DFT results

[r2SCAN+rVV10] CsGaSe2-mC64: electron band mass = 0.27 m₀
[r2SCAN] Sr2CaPd2 (P4/mbm, tetragonal): abs(C_Q) for Ca = 2.08 MHz, highest zero-field quadrupole resonance frequency of the Ca nuclei = 0.446 MHz, EFG V_zz (Pd) = -6.77 ×10²¹ V/m², quadrupole asymmetry parameter for palladium = 0.03, abs(C_Q) for Pd = 108 MHz, highest zero-field quadrupole resonance frequency of the Pd nuclei = 32.4 MHz